First-principles data

AlCo₃ in Fm3̄m, cubic
functional: r²SCAN
volume: 11 Å³ per atom

Pb₂OIF in Cmme, orthorhombic
functional: r²SCAN
volume: 24 Å³ per atom

Cs2PtAu2(CN)6 in C2/m
functional: r²SCAN
volume: 24 Å³ per atom

InBiCs₂I₆ in C2/m, monoclinic
functional: r²SCAN
volume: 49 Å³ per atom

Lu₂NbO₆H in Pc, monoclinic
functional: r²SCAN
volume: 11 Å³ per atom

W₂EuSi₂C in P4/mmm, tetragonal
functional: r²SCAN
volume: 16 Å³ per atom

Re₂TlNaO₈ in I4̄, tetragonal
functional: r²SCAN
volume: 16 Å³ per atom

Sn₂AuLi₂ in I4₁/amd, tetragonal
functional: r²SCAN
volume: 21 Å³ per atom

CuNbSiH in P4/nmm, tetragonal
functional: r²SCAN
volume: 11 Å³ per atom

Ba2Ni3O8 in R-3m
functional: r2SCAN+U
volume: 13 Å³ per atom

Gd₈C₈Br₃ in Pmm2, orthorhombic
functional: r²SCAN
volume: 20 Å³ per atom

Ni₆MnGe₆ in P6/mmm, hexagonal
functional: r²SCAN
volume: 13 Å³ per atom

Li₃SbS₄ in P4̄2m, tetragonal
functional: r²SCAN
volume: 21 Å³ per atom

CrKAs in P4/nmm, tetragonal
functional: r²SCAN
volume: 25 Å³ per atom

ZnV₂C MAX phase
functional: GGA-PBE
volume: 12 Å³ per atom

NaGdC₂O₆ in Pmc2₁, orthorhombic
functional: r²SCAN
volume: 11 Å³ per atom